Calculations on Ga5 Mn1 Sc2 (I4/mmm, #139) with DFT-r2SCAN yield a mean net atomic charge of Sc from Bader analysis of 1.40 e, a mean net atomic charge of Mn from Bader analysis of 0.14 e and a mean net atomic charge of Ga from Bader analysis of -0.59 e.
With DFT-r2SCAN, we obtain for VWRu (P4/nmm) a mean net atomic charge of V from Bader analysis of 1.00 e, a mean net atomic charge of W from Bader analysis of -0.26 e and a mean net atomic charge of Ru from Bader analysis of -0.74 e.
With DFT-r2SCAN, we obtain for Y2Th (R-3m) a mean net atomic charge of Y from Bader analysis of 0.55 e and a mean net atomic charge of Th from Bader analysis of -1.10 e.
With r²SCAN+U, we obtain for As1 C1 Cr1 Na3 O7 (P2$_1$/m, #11) a mean net atomic charge of Na from Bader analysis of 0.89 e, a mean net atomic charge of Cr from Bader analysis of 1.50 e, a mean net atomic charge of C from Bader analysis of 2.34 e, a mean net atomic charge of As from Bader analysis of 2.79 e and a mean net atomic charge of O from Bader analysis of -1.33 e.
Calculations on Mo1 Ta1 Ti2 (Immm, #71) with DFT-r2SCAN yield a mean net atomic charge of Ti from Bader analysis of 0.88 e, a mean net atomic charge of Ta from Bader analysis of -0.36 e and a mean net atomic charge of Mo from Bader analysis of -1.39 e.
With r²SCAN+rVV10, we obtain for F8 N4 P4 (P2$_1$/c, #14) a mean net atomic charge of P from Bader analysis of 3.85 e, a mean net atomic charge of N from Bader analysis of -2.21 e and a mean net atomic charge of F from Bader analysis of -0.82 e.
Calculations on Co2 Mg1 Mn4 O12 (C2, #5) with r²SCAN+U+rVV10 yield a mean net atomic charge of Mg from Bader analysis of 1.78 e, a mean net atomic charge of Co from Bader analysis of 1.48 e, a mean net atomic charge of Mn from Bader analysis of 1.98 e and a mean net atomic charge of O from Bader analysis of -1.06 e.
Calculations on TlVPS5 (C2/m) with DFT-r2SCAN yield a mean net atomic charge of Tl from Bader analysis of 0.69 e, a mean net atomic charge of V from Bader analysis of 1.60 e, a mean net atomic charge of P from Bader analysis of 1.70 e and a mean net atomic charge of S from Bader analysis of -0.80 e.
Calculations on Fe2 Mn1 Sb1 (Fm$\bar{3}$m, #225) with DFT-r2SCAN yield a mean net atomic charge of Fe from Bader analysis of -0.06 e, a mean net atomic charge of Mn from Bader analysis of 0.46 e and a mean net atomic charge of Sb from Bader analysis of -0.34 e.
With DFT-r2SCAN, we obtain for Zr5Ti4Ir4 (I4/m) a mean net atomic charge of Zr from Bader analysis of 1.40 e, a mean net atomic charge of Ti from Bader analysis of 1.09 e and a mean net atomic charge of Ir from Bader analysis of -2.82 e.
With DFT-r2SCAN, we obtain for Ga5 Ni1 Sc2 (I4/mmm, #139) a mean net atomic charge of Sc from Bader analysis of 1.43 e, a mean net atomic charge of Ni from Bader analysis of -0.60 e and a mean net atomic charge of Ga from Bader analysis of -0.45 e.
Calculations on Nb4 Ta1 Zr1 (C2/m, #12) with DFT-r2SCAN yield a mean net atomic charge of Zr from Bader analysis of 0.81 e, a mean net atomic charge of Ta from Bader analysis of -0.23 e and a mean net atomic charge of Nb from Bader analysis of -0.15 e.